Task: estimate the r²SCAN+rVV10 shifted to the HSE06 gap result for GeS3H2 (Imm2).
Answer: theoretical offset of the absorption onset above the band gap 0.40 eV, photon energy at which the direct absorption coefficient reaches 10 μm⁻¹ 4.86 eV, direct absorption coefficient at 589 nm 0.00 per μm and ideal PCE at 0.5 μm absorber thickness (direct transitions only) 7.1 %

Q: What does r²SCAN shifted to the HSE06 gap give for NpCa2SrN4 (Imma)?
A: The theoretical offset of the absorption onset above the band gap is 0.47 eV, the photon energy at which the direct absorption coefficient reaches 10 μm⁻¹ is 3.01 eV, the direct absorption coefficient at 589 nm is 0.00 per μm and the ideal PCE at 0.5 μm absorber thickness (direct transitions only) is 10.4 %.